## 3C-SiC (F-43m), B on Si's site, charge -1, no free-carrier scattering, 1e20 defects/cm³
r2SCAN + T-matrix and Boltzmann transport results
remark: this method missed its lab check on dopants that give free carriers; the defect's scattering is probably a little low
lattice thermal conductivity (LTC) at T = 200 K: 731 W/m-K
lattice thermal conductivity (LTC) at T = 400 K: 293 W/m-K
lattice thermal conductivity (LTC) at T = 600 K: 185 W/m-K

## InP (indium phosphide), hafnium on the indium site (Hf_In), charge +1, no free-carrier scattering, 1e20 defects/cm³
r2SCAN + T-matrix and Boltzmann transport results
remark: this method missed its lab check on dopants that give free carriers; the defect's scattering is probably a little low
lattice thermal conductivity (LTC) at T = 200 K: 43.4 W/m-K
lattice thermal conductivity (LTC) at T = 400 K: 24.4 W/m-K
lattice thermal conductivity (LTC) at T = 600 K: 16.5 W/m-K

## sapphire (Al2O3), iron on the aluminum site (Fe_Al), neutral, 5 unpaired electrons, 1e20 defects/cm³, averaged over directions
PBEsol (partly with r2SCAN force constants) + T-matrix and Boltzmann transport results
remark: the same calculation in r2SCAN missed its lab check; leaves out scattering by the defect's spin or reorientation
lattice thermal conductivity (LTC) at T = 200 K: 55.5 W/m-K
lattice thermal conductivity (LTC) at T = 400 K: 22.7 W/m-K
lattice thermal conductivity (LTC) at T = 600 K: 14.9 W/m-K

## Si, hydrogen substitutional (H_Si), charge +1, H relaxed off the site, like an interstitial beside a vacancy, no free-carrier scattering, 1e20 defects/cm³
r2SCAN + T-matrix and Boltzmann transport results
remark: this method missed its lab check on dopants that give free carriers; rough, as an atom is too loosely held to be harmonic
lattice thermal conductivity (LTC) at T = 200 K: 61.9 W/m-K
lattice thermal conductivity (LTC) at T = 400 K: 39.5 W/m-K
lattice thermal conductivity (LTC) at T = 600 K: 30.1 W/m-K

## cubic diamond (C), zirconium substitutional (Zr_C), neutral, 1e20 defects/cm³
HSE06 (partly with r2SCAN force constants) + T-matrix and Boltzmann transport results
remark: the same calculation in r2SCAN missed its lab check; from a small supercell, whose images affect the defect strongly
lattice thermal conductivity (LTC) at T = 200 K: 733 W/m-K
lattice thermal conductivity (LTC) at T = 400 K: 414 W/m-K
lattice thermal conductivity (LTC) at T = 600 K: 376 W/m-K

## zinc-blende BN, magnesium on the boron site (Mg_B), charge +1, 2 unpaired electrons, no free-carrier scattering, 1e20 defects/cm³
r2SCAN + T-matrix and Boltzmann transport results
remark: this method missed its lab check on dopants that give free carriers; the defect's scattering is probably a little low; leaves out scattering by the defect's spin or reorientation; rough, as its spin state depends on the k-points; sensitive to a small gap between the defect's levels
lattice thermal conductivity (LTC) at T = 200 K: 614 W/m-K
lattice thermal conductivity (LTC) at T = 400 K: 298 W/m-K
lattice thermal conductivity (LTC) at T = 600 K: 245 W/m-K

## GaP (gallium phosphide), yttrium on the gallium site (Y_Ga), neutral, 1e20 defects/cm³
HSE06 (partly with r2SCAN force constants) + T-matrix and Boltzmann transport results
remark: the same calculation in r2SCAN missed its lab check; from a small supercell, whose images affect the defect strongly
lattice thermal conductivity (LTC) at T = 200 K: 50.5 W/m-K
lattice thermal conductivity (LTC) at T = 400 K: 28.1 W/m-K
lattice thermal conductivity (LTC) at T = 600 K: 20.1 W/m-K

## ZnInGaO4 (zinc indium gallium oxide) (R3m), chromium on the zinc site (Cr_Zn), ordered model, charge +2, 2 unpaired electrons, no free-carrier scattering, 1e20 defects/cm³, averaged over directions
r2SCAN + T-matrix and Boltzmann transport results
remark: this method missed its lab check on dopants that give free carriers; the defect's scattering is probably a little low; leaves out scattering by the defect's spin or reorientation; the real, disordered material conducts heat much less well
lattice thermal conductivity (LTC) at T = 200 K: 34.1 W/m-K
lattice thermal conductivity (LTC) at T = 400 K: 15.2 W/m-K
lattice thermal conductivity (LTC) at T = 600 K: 9.96 W/m-K

## bixbyite In2O3 (Ia-3), W on In's site, C2-symmetric In site, charge +3, no free-carrier scattering, 1e20 defects/cm³
HSE06 (partly with r2SCAN force constants) + T-matrix and Boltzmann transport results
remark: the same calculation in r2SCAN missed its lab check on dopants that give free carriers; the defect's scattering is probably a little low
lattice thermal conductivity (LTC) at T = 200 K: 15.3 W/m-K
lattice thermal conductivity (LTC) at T = 400 K: 7.72 W/m-K
lattice thermal conductivity (LTC) at T = 600 K: 5.48 W/m-K

## β-Ga2O3 (C2/m), Cr on Ga's site, octahedral Ga site, neutral, 3 unpaired electrons, 1e20 defects/cm³, averaged over directions
HSE06 (partly with r2SCAN force constants) + T-matrix and Boltzmann transport results
remark: the same calculation in r2SCAN missed its lab check; leaves out scattering by the defect's spin or reorientation
lattice thermal conductivity (LTC) at T = 200 K: 26.4 W/m-K
lattice thermal conductivity (LTC) at T = 400 K: 11.4 W/m-K
lattice thermal conductivity (LTC) at T = 600 K: 7.44 W/m-K

## MgO (magnesium oxide), magnesium vacancies, charge -2, no free-carrier scattering, 1e20 defects/cm³
HSE06 (partly with r2SCAN force constants) + T-matrix and Boltzmann transport results
remark: the same calculation in r2SCAN missed its lab check on dopants that give free carriers; the defect's scattering is probably a little low; the change in the bonds probably reaches beyond the atoms calculated; a lower structure may have been missed; this charge state may not be the stable one
lattice thermal conductivity (LTC) at T = 200 K: 64.2 W/m-K
lattice thermal conductivity (LTC) at T = 400 K: 32.5 W/m-K
lattice thermal conductivity (LTC) at T = 600 K: 21.4 W/m-K

## rutile SnO2 (P42/mnm), interstitial Fe, charge +3, 5 unpaired electrons, no free-carrier scattering, 1e20 defects/cm³, averaged over directions
r2SCAN + T-matrix and Boltzmann transport results
remark: this method missed its lab check on dopants that give free carriers; the defect's scattering is probably a little low; leaves out scattering by the defect's spin or reorientation
lattice thermal conductivity (LTC) at T = 200 K: 36.5 W/m-K
lattice thermal conductivity (LTC) at T = 400 K: 20.9 W/m-K
lattice thermal conductivity (LTC) at T = 600 K: 15.0 W/m-K